Calculated properties

With r²SCAN+rVV10, we obtain for the (211) surface plane of GaSm2LiO (#123) a surface energy γ of 1.41 J/m2.
Calculations on the (121) surface of CaTcO3 (Pnma) with DFT (r2SCAN) yield a surface energy γ of 1.56 J/m2.